Computed values

- InGa4BAs6 [Pm]: DFT-r2SCAN median energy of the optical transitions 4.174 eV
- PbSnSe₂ [No. 129]: HSE03 (remark: doubtful: the k-points may have missed a band edge, or a crossing of bands) theoretical band gap 0.2 eV